Computed values

Compound, Space group, System, Functional, Remark, Result
Zn₂WO₄, C2/c, point defect W(Zn), r²SCAN with HSE06 band edges, further charges may be stable, number of unpaired electrons (q = +3) 1; number of unpaired electrons (q = +2) 2; number of unpaired electrons (q = +1) 1; number of unpaired electrons (q = 0) 0.00; number of unpaired electrons (q = -3) 1
HgBeSe₂, I4̄2d, "point defect V(Se), in the growth that favours it most", r²SCAN with HSE06 band edges, -, E_form at the VBM (q = +2) -0.06 eV; E_form at the VBM (q = 0) 1.39 eV; E_form at the VBM (q = -1) 3.30 eV; E_form at the VBM (q = -2) 4.96 eV
CsHg₅Cl₁₁, C2/m, "(010) surface plane, terminated by 2 Cl, with 2 Hg beneath, from the bulk band edges", HSE06, -, valence band maximum below the vacuum level 8.06 eV
Sr3CaHf4O12, Pm, "Li on Sr's site, site 1a at 0.48 0 0.51, in the growth that favours it most", r²SCAN with HSE06 band edges, -, formation energy ΔEf with the Fermi level at the center of the bandgap 0.14 eV
Ca₂Ta₂O₇, C2/m, "point defect Hᵢ, in the growth that favours it most", r²SCAN with HSE06 band edges, -, E_form at the VBM (q = +1) -2.26 eV; E_form at the VBM (q = 0) 2.52 eV; E_form at the VBM (q = -1) 6.20 eV
MnGe2F6, C2/c, "(001) surface, ending in F over GeF2", r²SCAN+U, -, vertical relaxation of surface fluorine (negative towards the centre of the slab) -0.16 Å
antifluorite Mg₂C, -, "point defect Liᵢ, in the growth that favours it most", r²SCAN with HSE06 band edges, -, formation energy ΔEf with the Fermi level at the center of the bandgap 1.12 eV
Cd4SeS3, Pmn21, N on Se's site, r²SCAN+rVV10 with HSE06 band edges, further charges may be stable, number of unpaired electrons (q = 0) 1; number of unpaired electrons (q = -1) 0.00
NaAlF₄, Cmcm, "(001) surface plane, terminated by half a plane of F, with NaAlF beneath, from the bulk band edges", r2SCAN, -, valence band maximum below the vacuum level 9.80 eV
C3H10N2TeZn, Pbcm, "(001) surface, ending in H over H and N", r²SCAN+rVV10, -, vertical relaxation of surface hydrogen (negative towards the centre of the slab) -0.10 Å
AgCuIn₂S₄, I4̄, -, r2SCAN, -, calculated band gap Eg 0.44 eV
Ni3In, P63/mmc, "(0001) surface, ending in Ni3In over Ni3In", r2SCAN, -, WF 4.71 eV
diamond (C), -, point defect Sn(C), HSE06, shallow levels aren't counted, charge state with the lowest formation energy at every EF in the gap 0 e
orthorhombic MgSnN₂, -, "(010) surface plane, MgSnN₂-terminated, with MgSnN₂, pattern: 1 of 2 that end so beneath", r2SCAN, -, energy of occupied surface states above the valence band maximum 0.28 eV; direction-averaged surface stress (tensile positive) -0.5 N/m
ZnS, -, "Br migration by the interstitial mechanism, zinc-blende, charge +1", r2SCAN, this method missed its lab check, migration energy Em for 3D transport 0.85 eV
Li₈TaNb₇O₂₄, R3, "(101̄0) surface plane, terminated by 4 O, with Li₄TaNb₃O₄ beneath, from the bulk band edges", HSE06, -, valence band maximum below the vacuum level 8.46 eV
MgP₂, P4₃2₁2, "point defect Se(P), site 8b at 0.02 0.02 0.63", r²SCAN with HSE06 band edges, -, emission bandwidth at room temperature for hole capture by a center of charge 0 0.47 eV
Sr₃SmRhO₆, R3̄c, "oxygen diffusion via vacancies, ion charge: -2, path: the easiest that leads in all three directions", r²SCAN on a learned potential's paths, -, activation energy for migration in all three dimensions 1.41 eV
c-Si, -, point defect Pd(Si), r²SCAN with HSE06 band edges, further charges may be stable, number of unpaired electrons (q = 0) 0.00; number of unpaired electrons (q = -1) 1
Co₂AlB₂, Cmmm, "(010) surface plane, terminated by half a plane of Al, with Co beneath", r2SCAN, -, vertical relaxation of surface aluminum (negative towards the centre of the slab) -0.02 Å
MgNi2Sn, Fm-3m, dilute Mn solute, r2SCAN, it replaces Mg, ΔH_sol at saturation 0.29 eV; volume change -2.2 Å³ per solute atom; impurity magnetic moment 3.8 μB
Cu3PS4, Pmn21, interstitial S, r²SCAN with HSE06 band edges, further charges may be stable, ZPL position for hole capture by a center of charge -1 1.44 eV; Franck–Condon shift for hole capture at charge -1 0.21 eV; average phonon energy for hole capture in charge state -1 27 meV; Huang–Rhys factor (lower bound) for hole capture in the -1 charge state 7.7; classical barrier for nonradiative hole capture in charge state -1 1.83 eV; PL peak position for radiative hole capture by the -1 charge state 1.23 eV
Er₅Mg₂₄, I4̄3m, "(100) surface plane, terminated by 2 Mg, with 2 Er beneath", r2SCAN, -, vertical relaxation of surface magnesium (negative towards the centre of the slab) 0.04 Å
CuAlTeS, Cc, point defect F(S), r²SCAN with HSE06 band edges, -, ZPL (e⁻ capture at q = 0) 1.31 eV; Franck-Condon shift dFC for capture of an electron by a center of charge 0 1.24 eV
C₂H₇N₄NaO₂, Pnma, "(110) surface plane, terminated by 2 H (out of H₄N₄), with H, HO (out of NaCHO₂), C (out of CHN₂), half a plane of H, HN₂ (out of CHN₂), NaCO (out of NaCHO₂), H₂N₄ (out of H₄N₄) and H beneath, from the bulk band edges", HSE06, -, valence band maximum below the vacuum level 7.21 eV
BaZnF₄, Cmc2₁, point defect Hᵢ, DD-RSH-CAM, -, (-/+) charge transition level above the VBM 7.86 eV; (-/+) charge transition level below the CBM 3.32 eV
monoclinic HfO2, P21/c, Ag on Hf's site, HSE06, -, "ZPL (e⁻ capture at q = -2) 2.87 eV; Franck-Condon shift dFC for capture of an electron by a center of charge -2 1.28 eV; average phonon energy ⟨ħω⟩ for electron trapping at a defect of charge -2 64 meV; classical NMP barrier (e⁻ capture, initial charge state -2) 0.50 eV; emission maximum assuming radiative electron capture by a center of charge -2 1.60 eV; emission bandwidth at room temperature for electron capture by a center of charge -2 0.73 eV"
Bi₄(P₂Se₆)₃, P1̄, "(001) surface plane, Se-terminated, with Se and 3 Se beneath", r²SCAN+rVV10, -, surface energy γ 0.20 J/m2
SrMgSbF, P4/nmm, point defect Sb(F), r²SCAN with HSE06 band edges, -, "ZPL (e⁻ capture at q = +1) 0.98 eV; Franck-Condon shift dFC for capture of an electron by a center of charge +1 0.55 eV; average phonon energy ⟨ħω⟩ for electron trapping at a defect of charge +1 14 meV; classical NMP barrier (e⁻ capture, initial charge state +1) 0.08 eV; emission maximum assuming radiative electron capture by a center of charge +1 0.42 eV; emission bandwidth at room temperature for electron capture by a center of charge +1 0.40 eV"
2-MnP₄, -, "point defect N(P), site 2i at 0.4 0.3 0.96, in the growth that favours it most", r²SCAN with HSE06 band edges, -, formation energy ΔEf with the Fermi level at the center of the bandgap 2.29 eV
BaCaCo₂F₈, P1̄, "(110) surface plane, terminated by 2 F, with F beneath, from the bulk band edges", r²SCAN+U, -, electron affinity 2.34 eV
BaYAgSe3, P21/m, "(100) surface, ending in Ag over Se", r²SCAN+rVV10, -, vertical relaxation of surface silver (negative towards the centre of the slab) -0.10 Å